Calculated properties

## Ru<sub>2</sub>Si in C2/m, (001)-oriented surface, film thickness 5.4 Å
r2SCAN+rVV10 results
density of states within about 0.2 eV of the Fermi level: 0.916 states/eV per atom

## Zr<sub>5</sub>Se<sub>4</sub> in I4/m, (110)-oriented surface, film thickness 21.9 Å
BEEF-vdW results
density of states within about 0.2 eV of the Fermi level: 0.601 states/eV per atom

## SrPdSb in I4<sub>1</sub>md, (100)-oriented surface, film thickness 4.5 Å
TASK results
remark: doubtful
density of states within about 0.2 eV of the Fermi level: 0.417 states/eV per atom

## Fe<sub>2</sub>Pd<sub>3</sub>Ni in C2/m
HSE06 results
density of states within about 0.2 eV of the Fermi level: 0.283 states/eV per atom
spin polarisation near the Fermi level: -35.13 %
largest spin moment on one atom: 3.619 μB